First-principles data

Task: estimate the DFT-HSE06 result for B<sub>C</sub> (site 2 of 5) in tin carbide (R3m) (20% B doping) (remark: doubtful: the moment doesn't fit the electron count, so bands are partly filled on this k-mesh).
Answer: computed occupied-unoccupied gap 0.000 eV, total spin moment m<sub>s</sub> of the cell 0.556 μ_B and maximum local spin moment 0.253 μ_B

Q: What does WC give for V<sub>Si</sub><sup>0</sup> in Ru<sub>4</sub>Ge<sub>3</sub>Si (R3) (32 atoms/cell)?
A: The computed occupied-unoccupied gap is 0.000 eV.

Q: What does DFT-r2SCAN give for Zn<sub>3</sub>In<sub>2</sub>Te<sub>6</sub> (P3m1)?
A: The computed occupied-unoccupied gap is 0.000 eV.

Q: What does r2SCAN+rVV10 give for Ga<sub>2</sub>AlP<sub>2</sub>Sb (P3m1)?
A: The computed occupied-unoccupied gap is 0.050 eV.

Q: What does DFT-r2SCAN give for P<sub>Te</sub> (13-fold site) in SrHfSb<sub>2</sub>Te<sub>2</sub> (Pmm2) (-0.75% biaxial strain in the (100) plane (indexed on the ordered cell), 1 in 8)?
A: The computed occupied-unoccupied gap is 0.000 eV.

Task: estimate the PBE+D4 result for V<sub>As</sub><sup>0</sup> (site 2 of 6) in InGaAlAs<sub>3</sub> (Pm) (24 atoms/cell).
Answer: computed occupied-unoccupied gap 0.000 eV

Task: estimate the DFT-r2SCAN result for Bi<sub>Sb</sub><sup>0</sup> (site 2 of 3) in BiSb<sub>3</sub>Se<sub>3</sub>Te<sub>3</sub> (Cm) (30 atoms/cell).
Answer: computed occupied-unoccupied gap 0.050 eV

Task: estimate the DFT-PBEsol result for F<sub>O</sub> (next to 1 Cd, 2 Mg and 1 Zn) in MgCdZn<sub>2</sub>O<sub>4</sub> (Pm) (25% F doping).
Answer: computed occupied-unoccupied gap 0.000 eV

Q: What does DFT-PBE give for In<sub>2</sub>Ga<sub>2</sub>Se<sub>3</sub>Te (R3m)?
A: The computed occupied-unoccupied gap is 0.040 eV.

Task: estimate the PBEsol+D3(BJ) result for Ga<sub>5</sub>P<sub>2</sub>As<sub>2</sub>Sb (Cm).
Answer: computed occupied-unoccupied gap 0.000 eV

Task: estimate the DFT-PBE result for V<sub>S</sub><sup>0</sup> in Rb<sub>2</sub>MnS<sub>2</sub> (Ibam) (30 atoms/cell) (remark: not the ground state).
Answer: computed occupied-unoccupied gap 0.129 eV

Task: estimate the PBE+D3(BJ) result for a neutral H interstitial in Hf3ZrS8 (P-3m1) (36-atom cell).
Answer: computed occupied-unoccupied gap 0.000 eV

Task: estimate the DFT-PBE result for Bi<sub>Te</sub> in PbSnSeTe (R3m) (sublattice concentration 1/7).
Answer: computed occupied-unoccupied gap 0.000 eV

Q: What does PBE0 give for Pb<sub>In</sub> (site 1 of 3) in ScInN<sub>2</sub> (P3m1) (sublattice concentration 1/9)?
A: The computed occupied-unoccupied gap is 0.000 eV.

Q: What does HSE06@PBE give for Sb<sub>4</sub>Se<sub>3</sub>Te<sub>3</sub> (P-1) (remark: doubtful: the step to a band edge, which was taken from another method's bands, may not hold here)?
A: The computed occupied-unoccupied gap is 0.000 eV.

Task: estimate the DFT-PBEsol result for In<sub>3</sub>GaAsSb<sub>3</sub> (Pmm2).
Answer: computed occupied-unoccupied gap 0.000 eV

Q: What does r2SCAN+rVV10 give for O<sub>Cl</sub> in Cs<sub>2</sub>ClBr (P4/mmm) (sublattice concentration 1/8)?
A: The computed occupied-unoccupied gap is 2.083 eV.

Q: What does rev-vdW-DF2 give for V<sub>Sb</sub><sup>0</sup> in Tl<sub>3</sub>SbS<sub>3</sub> (R3m) (28 atoms/cell)?
A: The computed occupied-unoccupied gap is 0.000 eV.

Q: What does PBEsol0 give for V<sub>S</sub><sup>0</sup> in ReSTe (I-4m2) (24 atoms/cell) (remark: doubtful: the moment doesn't fit the electron count, so bands are partly filled on this k-mesh)?
A: The computed occupied-unoccupied gap is 0.000 eV, the total spin moment m<sub>s</sub> of the cell is 0.500 μ_B and the maximum local spin moment is 0.696 μ_B.

Task: estimate the DFT (LDA) result for WMoS<sub>2</sub>Se<sub>2</sub> (P3m1).
Answer: computed occupied-unoccupied gap 0.136 eV

Task: estimate the DFT (LDA) result for Al<sub>i</sub><sup>0</sup> in Ga<sub>2</sub>Al<sub>3</sub>Sb<sub>4</sub>As (Cm) (30 atoms/cell).
Answer: computed occupied-unoccupied gap 0.000 eV

Q: What does WC give for PdTe2 (Pa-3)?
A: The computed occupied-unoccupied gap is 0.000 eV.

Q: What does B3LYP give for V<sub>Ge</sub><sup>0</sup> in β-germanium nitride (P6<sub>3</sub>/m) (28 atoms/cell)?
A: The computed occupied-unoccupied gap is 1.639 eV, the total spin moment m<sub>s</sub> of the cell is 4 μ_B and the maximum local spin moment is 0.648 μ_B.

Task: estimate the DFT-r2SCAN result for a neutral Ge vacancy in Cd2SiGeAs4 (I-4) (32-atom cell).
Answer: computed occupied-unoccupied gap 0.000 eV